* tetragonal ZrTiSi$_2$O$_8$ (P-4m2, No. 115): PBE+U (remark: doubtful: it includes the strain energy of another functional's geometry) ΔE$_{mix}$ vs. F-43m TiSiO$_4$ and F-43m ZrSiO$_4$ 3.864 meV atom⁻¹